DFT results

Si (space group Fd-3m), As on Si's site at the 30° Shockley partial, Burgers vector 1/6⟨112⟩, line along ⟨110⟩, glide plane (111), core structure: glide set, with its core atoms paired along the line, one defect per 15.4 Å of line
functional: HSE06 on r2SCAN geometries
remark: the same calculation in r2SCAN missed its lab check
binding energy to the dislocation in charge state +1 (positive = attractive): 0.12 eV

SiC (silicon carbide) (space group F-43m, no. 216), O_C at the Si core of the 30° Shockley partial dislocation, Burgers vector 1/6⟨112⟩, line along ⟨110⟩, glide plane (111), core structure: glide set, with its core atoms paired along the line, one defect per 12.3 Å of line
functional: r2SCAN meta-GGA
remark: this method missed its lab check in Si
defect–dislocation binding energy at E_F = E_V + 0.49 eV, positive for attraction: 0.44 eV
defect–dislocation binding energy at E_F = E_V + 1.72 eV, positive for attraction: 1.11 eV

GaAs (space group F-43m), Cr on Ga's site at the Ga core of the 90° Shockley partial, Burgers vector 1/6⟨112⟩, line along ⟨110⟩, glide plane (111), core structure: glide set, with the double-period reconstruction, one defect per 16.0 Å of line
functional: r2SCAN meta-GGA
remark: this method missed its lab check in Si
binding energy to the dislocation in charge state 0 (positive = attractive): 0.53 eV

Rh (rhodium) (space group Fm-3m, no. 225), oxygen interstitial at the 60-degree dislocation with a 1/2⟨110⟩ Burgers vector, b = 1/2⟨110⟩, line direction ⟨110⟩, slip plane (111), defect spacing of 8.0 Å along the line
functional: r2SCAN on PBEsol geometries
remark: this method missed its lab check in other metals
defect–dislocation interaction energy, with attraction counted as positive: 1.34 eV

Mo (molybdenum) (space group Im-3m, no. 229), substitutional Au (Mo site) at the 1/2⟨111⟩ dislocation of edge character, b = 1/2⟨111⟩, line direction ⟨112⟩, slip plane (110), defect spacing of 7.7 Å along the line
functional: r2SCAN on PBEsol geometries
remark: this method missed its lab check in other metals
defect–dislocation interaction energy, with attraction counted as positive: 1.09 eV

W (tungsten) (space group Im-3m, no. 229), Pd_W at the 71° mixed 1/2⟨111⟩ dislocation, b = 1/2⟨111⟩, line direction ⟨111⟩, slip plane (110), defect spacing of 8.2 Å along the line
functional: DFT (PBEsol)
remark: the same calculation in r2SCAN missed its lab check
defect–dislocation interaction energy, with attraction counted as positive: 1.12 eV

Ru (ruthenium) (space group P6_3/mmc, no. 194), Zr_Ru at the prismatic ⟨a⟩ edge dislocation, dislocation with 1/3⟨11-20⟩ Burgers vector on the (1-100) slip plane, line sense along [0001], supercell length 8.5 Å per defect along the line
functional: DFT (PBEsol)
remark: the same calculation in r2SCAN missed its lab check in other metals
defect–dislocation interaction energy, with attraction counted as positive: 2.40 eV

GaN (space group P63mc), Ga vacancy at the threading edge (a-type) dislocation, Burgers vector 1/3⟨11-20⟩, line along [0001], glide plane (1-100), core structure: 5/7 ring, one defect per 10.4 Å of line
functional: HSE06 on r2SCAN geometries
remark: the same calculation in r2SCAN missed its lab check in Si
E_b to the dislocation, attraction positive, E_F − E_VBM = 51% of E_g, q = +1 at the core and -1 in the bulk: 5.71 eV
binding energy to the dislocation in charge state +1 (positive = attractive): 6.80 eV
binding energy to the dislocation in charge state 0 (positive = attractive): 5.73 eV
binding energy to the dislocation in charge state -1 (positive = attractive): 4.87 eV